Simulation summary

K₃LiRhO₄ (C2/c, No. 15) by r²SCAN => energy separation to the next valence band of the same spin 0.00 eV
AuCr(SO₄)₂ (C2/m, No. 12) by r²SCAN+U => energy separation to the next valence band of the same spin 0.00 eV
MnAlO(PO₄) (P2₁/c, No. 14) by r²SCAN+U => energy separation to the next valence band of the same spin 0.35 eV
SrLa₃NiCoO₈ (Pm, No. 6) by r²SCAN+U => energy separation to the next valence band of the same spin 0.31 eV
C₄H₁₂CuN₂O₆ (C2/c, No. 15) by r²SCAN+rVV10 => energy separation to the next valence band of the same spin 0.00 eV
RbPuH₂Br₈ (P1̄, No. 2) by r²SCAN+rVV10 => energy separation to the next valence band of the same spin 0.00 eV
La₂FeN₃ (C2/c, No. 15) by r²SCAN => energy separation to the next valence band of the same spin 0.10 eV
Rb3Mg2NpS6 (C2/m) by r²SCAN+rVV10 => energy separation to the next valence band of the same spin 0.13 eV
La₉Ni₅O₁₉ (Fmm2, No. 42) by r²SCAN+U => energy separation to the next valence band of the same spin 0.17 eV
KCeCdBr₆ (P3̄1c, No. 163) by r²SCAN+U => energy separation to the next valence band of the same spin 0.00 eV, depth of the opposite-spin valence-band top below the VBM 1.36 eV
Ba₃NiSb₂O₉ (P6₃mc, No. 186) by r²SCAN+U => energy separation to the next valence band of the same spin 0.00 eV
FrAgPuSe₃ (Cmcm, No. 63) by r²SCAN+rVV10 => energy separation to the next valence band of the same spin 0.18 eV
Ni2SiO4 (Fd-3m) by r²SCAN+U => energy separation to the next valence band of the same spin 0.20 eV
Ni(IO3)2 (P21) by r²SCAN => energy separation to the next valence band of the same spin 0.00 eV
EuNiF₅ (C2/c, No. 15) by r²SCAN+U => energy separation to the next valence band of the same spin 0.00 eV
Cs₂GdErTe₄ (P3̄m1, No. 164) by r²SCAN+rVV10 => energy separation to the next valence band of the same spin 0.00 eV
K4CeBi3S8 (R-3m) by r²SCAN+rVV10 => energy separation to the next valence band of the same spin 1.77 eV, depth of the opposite-spin valence-band top below the VBM 1.77 eV
Cs3YU2Se6 (C2/m) by r²SCAN+rVV10 => energy separation to the next valence band of the same spin 0.00 eV
LiMnP₂O₇ (C2, No. 5) by r²SCAN+U => energy separation to the next valence band of the same spin 0.43 eV
RbCoUN₃ (P2₁/m, No. 11) by r²SCAN => energy separation to the next valence band of the same spin 0.11 eV
BiNi₂BP₂O₁₀ (P2₁/m, No. 11) by r²SCAN+U => energy separation to the next valence band of the same spin 0.12 eV
MnHBr₄ (P1̄, No. 2) by r²SCAN+U+rVV10 => energy separation to the next valence band of the same spin 0.09 eV
Na₂CuPd₂O₆ (C2/m, No. 12) by r²SCAN => energy separation to the next valence band of the same spin 0.50 eV
Li₄TiTcO₆ (C2, No. 5) by r²SCAN => energy separation to the next valence band of the same spin 0.02 eV